With RPBE//rev-vdW-DF2, we obtain for the reaction CH3CH(CH3)NC(CH3)NC(CH2)CH3* → CH3CH(CH3)NC(CH3)NC(CH)CH3* + H* on Co/Si-terminated CoSi(100) (remark: the top lies below the separated reactants or products) a transition-state energy relative to the adsorbed reactant of 1.24 eV.